DFT results

- Y2Zr2O7 in C2/m, (010) surface, 9.4 Å film: HSE12 E_vac − E_VBM 7.13 eV
- C2 N5 V2 Zr5 in P1, neutral N-site vacancy (v_N) (site 3 of 5), 28-atom cell: HSE06 (remark: doubtful: the cells may differ in a second way, such as a distortion that only some of them made, so their differences needn't come from the stated change) density of electronic states g(E) within roughly 0.4 eV on either side of the Fermi level 0.261 states/eV per atom
- TaPd2 in Immm, (100) surface, 5.7 Å film: r²SCAN work function 4.37 eV
- Hf1 Se2 Te2 Zr1 in Pm, sheet, 2 layers: rVV10 cleavage energy Ecl 0.42 J/m2
- Ti5PdSb2 in I4/mcm, (100) surface, 10.4 Å film: HSE06 (remark: doubtful: it includes the strain energy of another functional's geometry) E_surf 1.54 J/m2
- Al2 Co1 Fe1 in Fm-3m, (110)-oriented surface, 10.0 Å film: LDA work function 5.02 eV
- Ca3 Pd2 in P4/mbm, neutral Ca-site vacancy (V_Ca) (6-fold site), 30-atom cell: GGA-PBEsol density of electronic states g(E) within roughly 0.4 eV on either side of the Fermi level 0.474 states/eV per atom
- Au1 Cs1 S2 in P4/mbm: PET-MAD-S 1.6 (machine-learned potential) elastic stiffness coefficient c44 12.43 GPa, highest zone-center phonon frequency of the computed cell 330.8 cm-1, ν_VRH 0.289, aggregate compressional wave velocity VP 2.904 km/s, polycrystalline shear wave velocity 1.583 km/s, θD from the mean sound velocity 170.1 K
- NaCrF6 in Fm-3m, (001) surface, 12.2 Å film: LDA (remark: doubtful: it includes the strain energy of another functional's geometry) E_surf 0.14 J/m2
- H1 K2 Rb1 Te1 in P4/mmm: M08-HX calculated largest spacing between adjacent energy levels near the Fermi level 5.502 eV, calculated energy gap between occupied and unoccupied states 5.502 eV
- Zn3Sn2SiO9 in C2: GGA-PBEsol energy of mixing ΔE_mix (reference states: ZnSiO3 and ZnSnO3, both in space group Amm2) -5.039 meV per atom
- Ca1 Ge3 V1 in P63/mmc: r²SCAN cell parameter a 6.151 Å, c-axis lattice parameter 5.682 Å, density 5.510 g/cm³, mean nearest-neighbour (NN) spacing 2.632 Å, shortest interatomic distance 2.518 Å
- Mo1 Ni1 Ti2 in P4/mmm, (110)-oriented surface, 6.6 Å film: HSE06 (remark: doubtful: it includes the strain energy of another functional's geometry) E_surf 2.35 J/m2
- α-V2O5, substitutional Rh on the vanadium site (Rh_V), 1 in 8: r²SCAN total spin magnetic moment of the cell 2 μB, maximum spin magnetic moment on a single atom 0.873 μB
- Ga2 Pd2 Sc1 Y1 in P-3m1: PET-OMAD-S (machine-learned potential) incompressibility 98 GPa
- Al2 S3 in C2/m, (100)-oriented surface, 7.4 Å film: HSE12 (remark: doubtful: it includes the strain energy of another functional's geometry) E_surf 0.15 J/m2
- Al1 Au6 Y1 in C2/m, neutral Al-site vacancy (V_Al), 32-atom cell, from the pure elements: r²SCAN formation energy 1.28 eV
- B3 AlAs, (110)-oriented surface, 8.0 Å film: PBE0@PBE E_vac − E_VBM 6.15 eV; vs experimental value: AlAs (F-43m): ionisation energy = 6 eV
- C1 N4 Zr5 in Immm: r²SCAN volume per atom 12.3 A^3/atom
- O6 Pb1 Sn1 Sr2 in P21/c, substitutional Sb on the Pb site (Sb_Pb), 1 in 4: r²SCAN (remark: doubtful) ΔE_sub -1.94 eV
- Br6 Cs1 Mn1 Y1 in P312, (11-20)-oriented surface, 7.0 Å film: HSE06 calculated band-gap energy 4.81 eV
- C1 N2 Ti1 Zr2 in P3m1: r2SCAN+rVV10 density of electronic states g(E) within roughly 0.4 eV on either side of the Fermi level 0.321 states/eV per atom
- hexagonal GeO2, substitutional Ni on the Ge site (Ni_Ge), 16.7% Ni: HSE06 cell parameter a 5.077 Å, c-axis lattice parameter 5.705 Å, average of the 4 shortest interatomic distances from the doping site 1.782 Å, change in cell volume per atom 0.611 %
- CdZn3O4 in I-42m, (100) surface, 11.7 Å film: HSEsol electron affinity 6.10 eV